| Crystal | Space group | Case | Method | Remark | Result |
|---|---|---|---|---|---|
| Pt4S2Se5Te | P3m1 | under biaxial strain of +1.5% in the (0001) plane | sX-LDA | - | DOS within ~0.4 eV of EF 0.245 states/eV per atom |
| MgZr2Rh3 | P4/mmm | - | r²SCAN | doubtful | electron-phonon resistivity at 300 K 26.1 μΩ·cm |
| Nb2InB2 | Cmmm | - | r2SCAN-L | - | DOS within ~0.2 eV of EF 0.645 states/eV per atom |
| CaMg2P2 | P-3m1 | - | HSE06 | - | theoretical energy band gap 2.11 eV |
| TiSi2O6 | C2 | - | PET-OMAD-S (machine-learned potential) | - | arithmetic mean of the Voigt and Reuss shear moduli 20.42 GPa; polycrystalline Young's modulus (Hill) 42.76 GPa; max. Γ phonon freq. (computed cell) 1087 cm^-1; νH 0.047; aggregate compressional wave velocity VP 4.161 km/s; polycrystalline shear wave velocity 2.869 km/s |
| BaIr | R-3m | - | r²SCAN | - | c-axis resistivity scaling figure of merit (ρ0λ) 111.6 10⁻¹⁶ Ω m² |
| Mg2Cd3S4Se | Imm2 | - | PBEsol | - | frequency of the lowest Γ-point optical mode (negative values denote imaginary frequencies) 38.65 cm^-1; mean electronic dielectric constant ε∞ 5.483; mean long-wavelength refractive index 2.341 |
| ordered Sn0.125Ge0.625Si0.25 | Cmm2 | under biaxial strain of +1.5% in the (001) plane | r²SCAN | without LO-TO splitting | maximum zone-center phonon frequency (no LO-TO splitting) 378 cm^-1 |
| Sc4TiVNi6 | C2/m | - | HSE06 | - | theoretical energy band gap 0.00 eV |
| ordered Sn0.6Si0.4 | I4_1/amd | - | PBEsol | - | C33 85.27 GPa; C44 36.28 GPa; νH 0.284; empirically estimated Vickers hardness 4.234 GPa; aggregate compressional wave velocity VP 4.375 km/s; polycrystalline shear wave velocity 2.405 km/s |
| FrRbKH3 | C2/m | - | PBEsol | - | static dielectric constant 10.1 |
| ordered ZnTe0.75Se0.25 | P-43m | - | r²SCAN | - | density ρ 5.548 g/cm^3; average nearest-neighbor distance ⟨dNN⟩ 2.552 Å; lattice parameter a 6.004 Å; mean nearest-neighbour (NN) distance of tellurium for a coordination number of 4 2.634 Å; mean nearest-neighbour (NN) distance of selenium for a coordination number of 4 2.504 Å |